Computed values

Compound; Symmetry; Theory; Remark; Mixing energy relative to CsPbBr3 and CsSnBr3 in the Pm-3m structure [meV per atom]
Br6Cs2PbSn; No. 123; PET-OMat-S+D3(BJ) (machine-learned potential); -; 1.149
Br9Cs3Pb2Sn; No. 164; MACE-MPA-0 (machine-learned potential); doubtful: the cell and its end members may not have kept one structure; 2.083